Calculated properties

Calculations on α-lithium aluminate (lattice fixed to that of LiNiO2) with DFT-PBE yield an average nearest-neighbor distance of 2.003 Å and a mean distance d_avg of the 6 nearest atoms from the Al site of 1.955 Å.